Calculated properties

Compound  Space group  System  Theory  Remark  Result
Sc2Au2Sn  P4/mbm  r2SCAN structure  r2SCAN + Boltzmann transport with a constant relaxation time  this method missed its lab check on Hall coefficients for a constant mean free path; so anisotropic that a polycrystal's value can lie far from the mean  ordinary Hall coefficient R0 at 295 K in a weak field parallel to a (negative for electron-like carriers) -1.25 ×10⁻¹⁰ m³/C; RH (ordinary, B → 0, B ∥ c, T = 295 K, negative if electron-like) 3.50 ×10⁻¹⁰ m³/C; direction-averaged ordinary low-field Hall coefficient RH at 295 K (negative for electrons) 0.331 ×10⁻¹⁰ m³/C
amorphous indium zinc oxide with an atomic In:Zn ratio of 1:5  -  Zn atom (bonded to 4 O; 3.59 Å from the defect) at interstitial H (charge -1; as a hydroxyl; nearest metals Zn at 2.4 Å, Zn at 2.5 Å, In at 2.6 Å, Zn at 2.7 Å and In at 2.9 Å)  LAK on r2SCAN geometries  such values missed their lab check; a learned potential made the glass; it may ionize in a larger cell; metals trap two of the electrons, and in HSE06 such forms are almost never as stable as charge +1  nuclear quadrupole coupling constant C_Q of ⁶⁷Zn 19.4 MHz
Ru  P63/mmc  step along [1-210] (that of faces tilted towards (10-10)) on the (10-11) surface, unreconstructed, terrace ending in a close pair of planes, one layer high, from the vicinal (40-43) surface with terraces 18.2 Å wide, second lowest-energy edge termination in PBEsol, whose least coordinated atom is Ru with 6 neighbours, for the Ru atom with 6 neighbours within 3.15 Å  PBEsol  -  z − z_bulk (z along the outward normal of the vicinal surface) -0.14 Å; average change from bulk in the lengths of bonds to neighboring atoms -2.7 %; occupied d-band center relative to the Fermi level -2.33 eV
α-cristobalite SiO2(101) slab bearing 4.9 single silanols (≡Si-OH) per square nanometer of surface  -  band of the antisymmetric Si-O stretch of O bonded to two Si (one mode per cell) at the reacting site after the step O-H* + SiMe2(NMe2)2 → O-SiMe2(NMe2)* + HNMe2, 1.6 nm² cell  rev-vdW-DF2  the product may have lower forms  average length of the stretching bonds 1.634 Å